Simulation summary

| formula | symmetry | theory | plasma energy [eV] | root mean square Fermi speed [×10⁶ m/s] | states of both spins at Fermi level [per eV per atom] | electron phonon coupling lambda | transport electron phonon coupling | phonon energy below which half of the transport coupling lies [meV] |
|---|---|---|---|---|---|---|---|---|
| Ni₂HfGa | Fm3̄m | r2SCAN | 4.4 | 0.39 | 0.68 | 0.91 | 1.01 | 7.3 |